Calculated properties

A Cl atom (in Cl4Mo; bonded to Mo, and to Mo of the surface) of reacted MoCl5 (split into Cl4Mo (on Mo and O) and Cl (on Mo)) on Mo(110)-(2×1) with 0.5 ML of O in threefold hollow sites (coverage 0.89 per nm²) was studied in PBEsol ΔSCF on r2SCAN+rVV10 geometries (remark: not checked against measurements; other products may be lower), where its chemical shift of the chlorine 2p3/2 binding energy relative to chlorine bonded to hydrogen in HCl vapour, corrected by adding the work function of the adsorbate-free surface equals -3.47 eV.

Within DD-PBE0 on r2SCAN+rVV10 geometries, a (110)-oriented rock-salt SrO/BaO superlattice (2 and 1 cation planes in turn, stress-free, space group Immm) (remark: not checked against measurements) is found to have a calculated energy band gap of 4.64 eV.

the gas-phase ion-pair dissociation e⁻ + GaH2Cl → GaH2⁺ + Cl⁻ + e⁻ was studied in r2SCAN-D4//ωB97X-D3(BJ) (remark: not checked against measurements), where its thermodynamic energy threshold E_thr at 0 K equals 8.13 eV.

Within r2SCAN+rVV10, O2 adsorbed on amorphous SiO2 (OSiMe3: 2.1 nm⁻², OH: 2.1 nm⁻²) (coverage 0.69 per nm², intact) (remark: one small patch, and a learned potential made the glass; the surface is metastable, as it has a lower form; at best metastable, as a reacted form is lower in r2SCAN+rVV10) is found to have a q_ads (Bader, net) of -0.01 e, a vacuum level shift upon adsorption of 0.02 eV and a modulus of the adsorbate's Hirshfeld-projected spin magnetic moment of 1.98 Bohr magnetons.

CHC_ads → C2_ads + H_ads on silicon-terminated NbSi2(10-12) was studied in optB88-vdW//rev-vdW-DF2 (remark: the same calculation in rev-vdW-DF2 missed its lab check), where its transition-state energy relative to the adsorbed reactant equals 1.67 eV.

The reaction O-H* + MoOF4 → O-MoOF3* + HF on amorphous Ta2O5 with 4.7 OH per nm² (1.27 nm² cell) was studied in optB88-vdW//r2SCAN+rVV10 (remark: r2SCAN+rVV10 missed its lab check on barriers; a lower path may exist; a proton moves first, over the path's highest saddle; includes a surface proton's move; one patch of a glass that a learned potential made; the slab has a lower form), where its Ea from the adsorbed state equals 0.51 eV.

gaseous B(CF3)Cl2 (name: dichloro(trifluoromethyl)borane) was studied in PBE0-D3(BJ)//ωB97X-D3(BJ), where its vertical IP equals 11.89 eV and its IP_ad equals 10.99 eV.

Within LAK on r2SCAN geometries, GaN (P63mc) with Se on 2.78% of the N sites (1.2×10²¹ cm⁻³) (periodic array of neutral dopants, at the undoped r2SCAN lattice, no spin-orbit coupling) (remark: the same calculation in HSE06 missed its lab check) is found to have a calculated Eg(doped) − Eg(undoped), taken between host-like band edges of -0.020 eV.